Computed values

formula	symmetry	measured	method	result
YSeS	P21/c	-	r²SCAN+rVV10	magnetic moment 0.00 μB/atom
C15 TaV₂	Fd3̄m, #227	-	r2SCAN	resistivity at 300 K 109.7 μΩ cm
Na₂CaHg intermetallic	P4mm, #99	-	r²SCAN+rVV10	volume 31.6 Å³/atom
K₂Li₂ZrTe₄ (potassium lithium zirconium telluride)	C2/m, #12	-	r2SCAN	static dielectric constant 31.9
AgSH (silver hydrosulfide)	R3m, #160	-	r²SCAN+rVV10	magnetic moment 0.00 μB/atom
LiSi₂P₃	Cc, #9	-	r2SCAN	density-of-states mass of the electrons 0.44 mₑ; electron mass in the lightest direction 0.16 mₑ; electron mass in the heaviest direction 0.83 mₑ; electrons' distance to the next band at their edge 1.13 eV; density-of-states mass of the holes 1.44 mₑ; hole mass in the lightest direction 0.30 mₑ
alpha-zirconium diiodide	-	band gap 0.1 eV (α (β-MoTe2 type), approximate, electrical)	r²SCAN+rVV10	computed least direct gap 0.39 eV
CaGa2F6	P21/c	-	r2SCAN	formation energy -3.08 eV/atom
Zr₂Si₂AsTe	P4/nmm, #129	-	r2SCAN	resistivity at 300 K 25.1 μΩ cm
LuTi2Ga4	I4/mmm	-	r2SCAN	formation energy -0.58 eV/atom
Cs₂Au₂P₂S₆	C2/m, #12	-	r²SCAN+rVV10, averaged at 300 K	mean hole mass 1.62 mₑ
AlSnSbO₆	P312, #149	-	HSE06	volume 10.6 Å³/atom
CsBiCdCl₆ (cesium bismuth cadmium chloride)	P312, #149	-	the Bethe-Salpeter equation (on r²SCAN's bands)	total oscillator strength of the first bright exciton 2.88 per nm³; height of the lowest singlet exciton above the lowest triplet 746.1 meV; best-polarised oscillator strength of the first bright exciton 4.3 per nm³; binding energy of the lowest singlet exciton by the Bethe-Salpeter equation 1.454 eV; height of the first bright exciton above the lowest singlet 0.000 meV; separation of the lowest singlet from the first that isn't dark 0.000 meV
K2Hf(BO3)2	P-3	-	r2SCAN	formation energy -2.83 eV/atom
Li2IrPt	Imm2	-	r2SCAN	formation energy -0.44 eV/atom
ZnBe₄S₅ (zinc beryllium sulfide)	P2₁, #4	-	HSE06	magnetic moment 0.00 μB/atom